Simulation summary

Within rev-vdW-DF2//r2SCAN+rVV10, the etch step (*Si)2(*SiH)SiH + HCl(g) → (*Si)2(*SiH)SiCl + H2(g) (HCl replacing H) on (2×1)-reconstructed Si(100) carrying one H on every dimer atom (surface area of 1.18 nm² per cell) (remark: r2SCAN+rVV10 missed its lab check on barriers) is found to have an activation energy from the adsorbed state of 1.16 eV, a TS energy relative to separated reactants of 0.99 eV, an energy barrier of the back reaction from the adsorbed products of 1.89 eV and an overall activation energy with desorption included, taken as the largest climb from any state to a later one of 1.16 eV.

Within HSE06-D3(BJ)//r2SCAN+rVV10, the reaction O-H* + Mo(C6H6)2 → O-Mo(C6H6)(C6H6·H)* at a full inhibitor layer of bis(dimethylamino)dimethylsilane (bound by SiMe2(NMe2)2 + H* → SiC4H12N* + C2H7N; 2.1 per nm²) on amorphous SiO₂ film surface with an areal OH density of 4.1/nm² (A = 1.45 nm² per cell) (remark: not checked against measurements; one patch of a glass that a learned potential made; the slab has a lower form) is found to have an activation barrier from the adsorbed state of 2.68 eV.